{"formula": "diamond cubic Si", "case": "Fe_Si, charge -1, spin 5/2, about Td symmetry, nucleus: Si with 3 Si at 2.34 Å and 1 Fe at 2.39 Å, 2.39 Å from the atom with the most spin, mean of 4 alike", "xc": "r²SCAN on HSE06 geometries", "site spin magnetisation (Voronoi-cell integration) [electrons]": 0.136}